First-principles data

compound  space group  case  functional  remark  result
indium aluminum nitride InAl$_7$N$_8$  Cm  -  r2SCAN with the gap of HSE06, with independent particles  -  extinction coefficient κ of the film at a wavelength of 193 nm 0.38; n (film, λ = 193 nm) 2.65
zirconium copper germanide Zr$_2$CuGe$_4$  Cmcm  (010) face  DFT (r2SCAN)  -  specific surface energy 1.4 J m-2
magnesium tin oxide MgSn$_2$O$_5$  Cmcm  -  TASK  -  theoretical E$_g$^dir − E$_g$ (TASK) 0.14 eV
AgZnGaSe3  Cm  bands: hse06, direction: fastest, kelvin: 300, field: 100, length: 50, height: 0.56  ensemble Monte Carlo (on r2SCAN's valleys corrected by HSE06, with an input set by hand)  with an input chosen by hand  electron ⟨v⟩ over the first 50 nm travelled at F = 100 kV/cm 4.06 10⁷ cm/s; Monte Carlo electron mobility along the field 1500 cm²/Vs